Simulation summary

At the PBEsol level, CaTcF6 [R-3] (-1% biaxial strain in the (0001) plane) (remark: doubtful: the average over energy may be far from the value at the Fermi level itself, and can even change the other way) shows an electronic density of states near the Fermi level (within about 0.2 eV) of 1.873 states/eV per atom.
According to r2SCAN, corundum-type Mg4Ta2O9 [#165] has an average electron effective mass of 1.27 mₑ.
At the r2SCAN level, Al2TiN3 [#65] (on the lattice of Sc2TiN3) shows an electronic density of states near the Fermi level (within about 0.4 eV) of 0.259 states/eV per atom, an isotropic shear modulus μ (Hill approximation) of 85.79 GPa, a Young's modulus E in the Hill approximation of 204.4 GPa, a ν (Hill average) of 0.191, a longitudinal acoustic velocity (polycrystalline average) of 7.756 km/s and a transverse elastic wave velocity in the polycrystal of 4.792 km/s.
According to v2-sregTM, C14H18Au2Cl4N2 [#12] has a calculated minimum direct energy gap of 1.692 eV.